With HSE03, we obtain for nitrogen at the sulfur position (NS) (3-fold site) in Ti4MgS8 (space group No. 166) (1 of 32 replaced) a N(E) within ~0.4 eV of E_F of 0.339 states/eV per atom.

Calculations on a neutral Zr vacancy (4-fold site) in Zr3Ge2 (space group P4/mbm) (30-atom cell) with HSE06 yield a N(E) within ~0.4 eV of E_F of 0.523 states/eV per atom.

With rev-vdW-DF2, we obtain for N substituting for C (next to 6 Hf) in Hf2Ta4C5 (space group C2/m) (1 in 15) a N(E) within ~0.4 eV of E_F of 0.311 states/eV per atom.

Calculations on a neutral H interstitial in ZrNbTe4 (space group P-3m1) (24-atom cell) with HISS yield a N(E) within ~0.4 eV of E_F of 0.305 states/eV per atom.

Calculations on a neutral titanium monovacancy (VTi) (site 3 of 3) in Ti3S5Te (space group No. 156) (calculated in a cell of 36 atoms) with r2SCAN yield a N(E) within ~0.4 eV of E_F of 0.268 states/eV per atom.

Calculations on ordered Cs0.5Rb0.5F2 (space group No. 65) with r2SCAN+SOC yield a N(E) within ~0.4 eV of E_F of 0.689 states/eV per atom and a mixing enthalpy with respect to I4/mmm CsF2 and I4/mmm RbF2 of 8.151 meV atom⁻¹.

Calculations on ScHCl (space group No. 166) with rev-vdW-DF2 yield a N(E) within ~0.4 eV of E_F of 0.257 states/eV per atom.

With PBEsol, we obtain for RuNb4 (space group No. 166) a N(E) within ~0.4 eV of E_F of 0.671 states/eV per atom.

Calculations on Ge substituting for C (site 1 of 2) in Ta4AlC3 (space group P63/mmc) (16.7% Ge) with M11-L yield a N(E) within ~0.4 eV of E_F of 0.452 states/eV per atom.

Calculations on a neutral Pt-on-Rh antisite in RhPtGe (space group F-43m) (24-atom cell) with r2SCAN-L yield a N(E) within ~0.4 eV of E_F of 0.320 states/eV per atom.

Calculations on a neutral phosphorus monovacancy (VP) (4-fold site) in CuNi4Y2P3 (space group No. 115) (calculated in a cell of 40 atoms) with r2SCAN+rVV10 yield a N(E) within ~0.4 eV of E_F of 0.564 states/eV per atom.

Calculations on germanium at the ruthenium position (GeRu) in rutile-type ruthenium(IV) oxide (1 of 8 replaced) with HSE06 yield a N(E) within ~0.4 eV of E_F of 0.201 states/eV per atom.

Calculations on a neutral tantalum monovacancy (VTa) (site 2 of 2) in MoWTaP3 (space group No. 25) (calculated in a cell of 48 atoms) with r2SCAN yield a N(E) within ~0.4 eV of E_F of 0.370 states/eV per atom.

Calculations on VSrBaO4 (space group No. 63) with vdW-DF yield a N(E) within ~0.4 eV of E_F of 0.322 states/eV per atom, a spin polarization near E_F of 81.98 % and a largest local spin magnetic moment μ_spin of 0.806 Bohr magnetons.

Calculations on Ga substituting for Sn in Pd6SnTe2 (space group Cm) (1 in 4) with N12 yield a N(E) within ~0.4 eV of E_F of 0.446 states/eV per atom.

With PBEsol, we obtain for Bi2ZnPd9 (space group No. 123) a N(E) within ~0.4 eV of E_F of 0.489 states/eV per atom.

With HSE06, we obtain for Ti3Nb13 (space group Amm2) (remark: doubtful: the cell's symmetry or starting geometry may have kept it from a lower structure) a N(E) within ~0.4 eV of E_F of 1.156 states/eV per atom.

With r2SCAN, we obtain for IrYAsO (space group No. 129) a N(E) within ~0.4 eV of E_F of 0.285 states/eV per atom.

Calculations on neutral interstitial oxygen (O(i)) in Mo8W (space group No. 139) (calculated in a cell of 27 atoms) with BEEF-vdW yield a N(E) within ~0.4 eV of E_F of 0.673 states/eV per atom.

With v2-sregTM, we obtain for a neutral selenium antisite on the tellurium site (SeTe) (site 1 of 3) in Pt3SSe2Te3 (space group No. 8) (calculated in a cell of 27 atoms) a N(E) within ~0.4 eV of E_F of 0.289 states/eV per atom.

With PBEsol, we obtain for chromium at the tungsten position (Cr(W)) in VTi2WC4 (space group No. 2) (1 of 4 replaced) a N(E) within ~0.4 eV of E_F of 0.386 states/eV per atom, a spin polarization near E_F of -0.02 %, a total magnetic moment per cell of 0.566 Bohr magnetons and a largest local spin magnetic moment μ_spin of 0.583 Bohr magnetons.

Calculations on radium at the barium position (RaBa) in Nb5Ba2O9 (space group No. 123) (1 of 4 replaced) with r2SCAN yield a N(E) within ~0.4 eV of E_F of 0.168 states/eV per atom.

Calculations on a neutral zinc self-interstitial (Zn(i)) in Ga4ZnSr2Ge3 (space group No. 115) (calculated in a cell of 40 atoms) with r2SCAN yield a N(E) within ~0.4 eV of E_F of 0.296 states/eV per atom.

Calculations on Al4Ni2MoTi (space group No. 25) with HSE06 yield a N(E) within ~0.4 eV of E_F of 0.416 states/eV per atom.